DFT results

Task: estimate the DFT-HSE06 result for interstitial hydrogen near the interface between amorphous Y₂O₃ and the underlying amorphous SiO₂ (3.9 Å from interface 1 in a-SiO₂, bonded to 1 O for q = +1 and to 1 Si for q = -1) (remark: one site in one model; shallow levels aren't counted; its depth differs with its charge).
Answer: stable charge state at the a-Y₂O₃ VBM 1 e and stable defect charge for the Fermi level at the bottom of the conduction band of amorphous Y₂O₃ -1 e